First-principles data

HSE gives tetragonal barium dioxide (I4/mmm) (uniaxial strain ε = -1% along [100]) a calculated E_g^dir of 3.752 eV.
HSE predicts that cubic barium dichloride has a calculated band gap of 6.69 eV.
PET-OMat-S (machine-learned potential) predicts that Fe2CoNi (P4/mmm) ((001)-plane biaxial strain: -1%) has an atomic volume of 11.4 Å³ per atom.
r²SCAN gives BaSnS2 (R-3m) (remark: doubtful: it includes the strain energy of another functional's geometry) an E_form of -1.35 eV per atom.
GGA-PBEsol predicts that scandium orthotantalate (Cmc2_1) has an atomic volume of 12.6 Å³ per atom.
GGA-PBE gives CoNiSn2 (Pmm2) (uniaxial strain ε = -1.2% along [100]) a total magnetic moment per atom of 0.11 Bohr magnetons per atom.
PBE+U predicts that Ca2TmMn4O8 (Amm2) has a cell parameter a of 3.645 Å, a lattice parameter b of 4.015 Å and a unit-cell parameter c of 28.27 Å.
GGA-PBEsol gives zinc silicon nitride (P3m1) a hole effective mass (harmonic mean over directions) of 0.615 mₑ, a polycrystalline shear modulus in the Voigt-Reuss-Hill approximation of 94.31 GPa, an aggregate Young's modulus Y (VRH) of 241.6 GPa, an elastic stiffness coefficient c11 of 319.4 GPa and an elastic stiffness coefficient c12 of 125.3 GPa.
GGA-PBEsol gives Mg2ZrO4 (Imma) a cell parameter a of 6.047 Å, a lattice parameter b of 6.306 Å, a unit-cell parameter c of 8.652 Å, a theoretical density of 4.103 g/cc, a nearest-neighbor distance averaged over all atoms of 2.036 Å and a shortest O nearest-neighbour distance of 2.014 Å.
PBE+D3(BJ) gives VSSe (P3m1) (lattice parameters set to SnSSe values) a calculated band gap of 0.00 eV.
GGA-PBE predicts that Au2PbSnO4 (P-3m1) (at 10 GPa) has a theoretical density of 10.29 g/cc and a relative change in volume ΔV/V_0 of -10.63 %.
MACE-MPA-0 (machine-learned potential) predicts that anti-NiAs-type niobium(III) nitride has a lowest q = 0 optical phonon frequency ν_opt (minus sign if imaginary) of 189.0 cm⁻¹.
GGA-PBEsol predicts that La3Y3TaNbO14 (P1) (-1.6% biaxial strain in the (001) plane) has a cell parameter a of 6.396 Å, a lattice parameter b of 6.416 Å, a unit-cell parameter c of 7.681 Å, a theoretical density of 6.644 g/cc, a nearest-neighbor distance averaged over all atoms of 2.085 Å and a shortest O nearest-neighbour distance of 1.958 Å.
PBEsol+U predicts that LiCuS (F-43m) has a static relative permittivity of 10.2.
SevenNet-0 (machine-learned potential) gives MgY2Ge2 (P4/mbm) (+3% biaxial strain in the (100) plane) an atomic volume of 23.3 Å³ per atom.
PBE+D3(BJ) gives PrBiTe2Cl2 (P4mm) (uniaxial strain ε = +1% along [110]) a largest local magnetic moment (spin contribution) of 1.937 Bohr magnetons.